First-principles data

1. Cs3NiO2(CO3) (P-1): r²SCAN+U volume 22 Å³ per atom